Compound  Case  Theory  Remark  Result
a free-standing (010) film of 6 cation layers cut from polar orthorhombic (Pca21) HfO2  polar axis c, bare  one-shot HSE06 on r2SCAN+rVV10 orbitals and geometries  not checked against measurements  surface energy (mean of both faces) 1.93 J m-2; excess energy over the monoclinic bulk crystal (space group P21/c) 601.4 meV per cation; ΔE$_{bulk}$ of the parent phase relative to the m-phase (P21/c) 71.9 meV per cation
a free-standing (101) film of 8 cation layers cut from non-polar orthorhombic (Pbcn) ZrO2  indexed on a 5.0 × 5.6 × 5.2 Å cell, with 2 H2O taken up on each face per 41 Å² cell  PBEsol on r2SCAN+rVV10 geometries  the same calculation in r2SCAN+rVV10 missed its lab check; the Pbcn crystal isn't quite a minimum; it may have no barrier to the lower form; only metastable  surface energy (mean of both faces, relative to the crystal and free H2O at 0 K) 0.15 J m-2